Calculated properties

crystal  space group  method  Tc (iso. Eliashberg, w/ SOC) [K]
B2 LiTl  -  isotropic Eliashberg theory in PBEsol, with spin-orbit coupling  1.7
AuPbBi  F-43m  isotropic Eliashberg theory in PBEsol, with spin-orbit coupling  1.1